Simulation summary

boron nitride (BN) (space group F-43m, no. 216), B interstitial, spin magnetic moments of 0 and 1 μB in charge states +1 and 0, respectively, metastable in charge state +1 by HSE06 => configuration coordinate displacement ΔQ for the +1/0 transition 3.49 amu^½ Å, peak atomic displacement for the +1/0 charge-state pair 0.60 angstrom
LaCl₃ (10-10) surface, reaction La(C2H5)2* + Cl* → La vacancy + LaCl(C2H5)2(g) at a top La atom (originally bonded to 8 Cl), A = 1.96 nm² per surface cell by ωB97M-V//r²SCAN+rVV10 (remark: not checked against measurements) => desorption energy of the etching product 4.98 eV
O vacancy with added H near the interface of SiO₂ on the polar faces of 4H-SiC, 0.7 Å from interface 2 on the amorphous SiO₂ side, C-face (000-1) 4H-SiC/SiO₂ interface by TASK (remark: one site in one model; the same calculation in HSE06 missed its lab check) => Et − Ev (+1/0), 4H-SiC 1.10 eV, Et − Ev (0/-1), 4H-SiC 2.31 eV
As substituting for Si at the coincidence interface of tetragonal MoSi2(110) with O-terminated α-quartz SiO2(0001), substituting on the most compressed Si site, one solute atom per 1.59 nm², matched at 9:7 surface cells, rotated by 19°, SiO2 strained by 4.4% and 4% by r2SCAN (remark: not checked against measurements; an idealized interface, with no sites tried inside the SiO2; the partner has distorted) => ΔE_seg from a substitutional site in bulk MoSi₂ (negative = attractive) 1.52 eV
fluorine-terminated m-ZrO₂(-111) with a F surface density of 18.0 nm⁻², reaction Zr(THF)* + THF(g) → Zr(THF)2* at a top Zr atom (originally bonded to 6 F; already out on the surface, 6.4 Å from its lattice site), on a reconstructed surface, cell area 1.33 nm² by r²SCAN+rVV10 (remark: not checked against measurements; includes a rearrangement of the surface; the last uptake includes an O atom's return to its site; the surface has many rebuilt forms, and lower ones may exist; the surface is metastable, as it has a lower form) => reaction energy of the ligand's uptake -1.73 eV
Pt monomer at an A step (square microfacet) on Co(0001) by r²SCAN+rVV10 (remark: this method missed its lab check on barriers) => activation energy for adatom hopping on the upper terrace 0.136 eV, activation energy for adatom hopping along the foot of the step 0.548 eV, downhill hopping barrier across the step, from the upper edge 0.835 eV, ΔEES for the hopping mechanism, ETS(descent) − ETS(terrace) 0.604 eV, activation energy for step descent via the exchange mechanism, starting at the upper edge 0.018 eV, Ehrlich-Schwoebel (ES) barrier, exchange mechanism, as descent saddle minus terrace saddle -0.213 eV
SiO₂(101) (α-cristobalite, 4.9 single silanols/nm²), band of the O-H stretch of weakly hydrogen-bonded OH bonded to Si (one mode per cell) at the reacting site before the step O-HfCl3* + H → O-HfCl2* + HCl (earlier: HfCl4 binds at O-H and loses Cl as HCl), A_cell = 1.6 nm² by rev-vdW-DF2 (remark: such values missed their lab check in r2SCAN+rVV10) => vibrational frequency in the harmonic approximation 3648 1/cm
SiH3CH3 adsorbed on Si-terminated tetragonal WSi2(112) precovered with 9.6 CO per nm², 1.24 nm² cell by RPBE//rev-vdW-DF2 (remark: the same calculation in rev-vdW-DF2 missed its lab check on clean surfaces; the surface itself rearranges; the layer rearranges into a lower form than its reference; the layer has a lower arrangement that the search missed; the search may have missed a lower arrangement of the layer; may include a further rebuilding of the surface; the layer is metastable) => ΔE_ads (negative for stable adsorption) 0.55 eV, adsorption energy relative to that on the clean surface (positive = destabilized) 0.40 eV